Computed values

Crystal, Space group, Case, Theory, Computed minimum vertical band gap [eV], E_strain [meV atom⁻¹], Mean in-plane stress (negative in compression) [GPa], lab value
chalcopyrite zinc germanium phosphide, I-42d, "under biaxial strain of +1% in the (110) plane, other dimensions fixed", DFT-HSE06, 2.140, 2.544, 1.978, "unstrained ZnGeP2 (chalcopyrite, I-42d): smallest direct gap = 2.37 eV (300 K, A transition, pseudodirect material)"